DFT results

PbFCl-type NdSeF(100) surface, thickness t = 4.0 Å; PBEsol (remark: doubtful); calculated bandgap energy 0.40 eV
intermetallic Sr₂Ag, (101) film, approximately 10 Å thick, with La on the outermost Sr sites; r2SCAN; calculated bandgap energy 0.00 eV
WMo₄Se₁₀ (tungsten molybdenum selenide) (space group No. 8); HSEsol; calculated bandgap energy 1.36 eV; vs measured: Mo0.8W0.2Se2 (alloy, P63/mmc): smallest direct gap 1.55 eV (single crystal, 300 K, A exciton transition energy, exciton binding not added, piezoreflectance)
Zr₄N (zirconium nitride), (110) film, slab thickness of about 11 Å; PBEsol; calculated bandgap energy 0.00 eV
Zr₃C₂ (zirconium carbide) (space group No. 166), (11-20) facet, thickness t = 5.0 Å; LDA; calculated bandgap energy 0.00 eV
Sc₅AsSe₅ (space group No. 12); HSE06; calculated bandgap energy 0.00 eV
LaYS₃ (lanthanum yttrium sulfide) (space group No. 11); HSE06; calculated bandgap energy 1.73 eV
Ag₂InSe₂S(010) surface (space group No. 9), thickness t = 18.7 Å; HSE06; calculated bandgap energy 0.00 eV
InPS₂Se₂(100) surface (space group No. 5), thickness t = 14.7 Å; HSE06; calculated bandgap energy 2.52 eV
FeZn2 (space group I41/amd), (001) surface, 10.9 Å film; HSEsol; calculated bandgap energy 0.00 eV
In₂Ga₂P₃As (space group No. 8); HSE06; calculated bandgap energy 1.25 eV
LiCu₂Si (lithium copper silicide) (space group No. 225), (110) facet, thickness t = 6.0 Å; HSE06; calculated bandgap energy 0.00 eV
Sr4IrPd (space group C2/c); r2SCAN+SOC; calculated bandgap energy 0.00 eV
Zr2TaGe2 (space group P4/mbm); r2SCAN+SOC; calculated bandgap energy 0.00 eV
CaBiO₂I (space group No. 63); HSE06; calculated bandgap energy 3.78 eV
Nb₁₂AlSi₅C₆ (space group No. 189); WC; calculated bandgap energy 0.00 eV
Mg₂CdHf₃N₆ (magnesium cadmium hafnium nitride) (space group No. 157); N12-SX; calculated bandgap energy 3.49 eV
intermetallic BaSrMgPd (space group No. 160); PBEsol; calculated bandgap energy 0.00 eV
InAl4GaTe3Se3 (space group Cm); HSE06+D3(BJ); calculated bandgap energy 2.03 eV
In₃GaAl₈As₁₂ (indium gallium aluminum arsenide) (space group No. 8); HSE06; calculated bandgap energy 1.99 eV
Ca₂Ni₂Ge (calcium nickel germanide) (space group No. 15); MVS; calculated bandgap energy 0.00 eV
intermetallic MnFeAl (space group No. 129); vdW-DF-cx; calculated bandgap energy 0.00 eV
intermetallic RuRh₄(10-11) surface (space group No. 166), thickness t = 6.9 Å; HSE06; calculated bandgap energy 0.00 eV
intermetallic Hf₂ZrIn₃, (010) film, ~13 Å slab cut parallel to {110} of the tetragonal parent structure, with Cd occupying the outermost In sites; rMS-RPBEl; calculated bandgap energy 0.00 eV
CsCdAs, (100) film, about 9 Å thick (on the ordered crystal's own axes); HSE06; calculated bandgap energy 0.97 eV
intermetallic TiNb₂Ru₃(11-20) surface (space group No. 164), thickness t = 4.4 Å; HSE06; calculated bandgap energy 0.00 eV
ScTlGeBr₆(11-20) surface (space group No. 149), thickness t = 10.5 Å; PBEsol; calculated bandgap energy 2.52 eV
intermetallic TaNbNi₂Pt₂ (space group No. 25); HSE06; calculated bandgap energy 0.00 eV
TaSn₂S₂Se₄ (space group No. 12), sheet, 2L; HSE06+D3(BJ); calculated bandgap energy 0.00 eV
intermetallic MgScZr₂(110) surface (space group No. 25), thickness t = 7.7 Å; HISS; calculated bandgap energy 0.00 eV
CuBi3O6 (space group P2/m), (110) surface, 6.3 Å film; HSEsol; calculated bandgap energy 1.92 eV
Sc₂CF₂ (space group No. 164), sheet, layer count 1; HSE12s; calculated bandgap energy 1.94 eV